Calculated properties

Within r2SCAN, against HSE06's band edges, Cᵢ in ZnO is found to have a deepest defect level measured from the nearest band edge of 1.24 eV.